Within LAK on r2SCAN geometries, an O atom (bonded to 2 In and 1 Zn; 3.47 Å from the defect) at interstitial H (charge -1; as H on metal; nearest metals Zn at 1.6 Å, Zn at 1.7 Å, Zn at 3.0 Å, Ga at 3.1 Å and Zn at 3.2 Å) in amorphous-phase InGaZnO$_{4}$ (remark: such values missed their lab check; a learned potential made the glass; usually not the lowest form at this charge) is found to have a ¹⁷O quadrupole coupling C_Q (eQV_zz/h) of 2.92 MHz.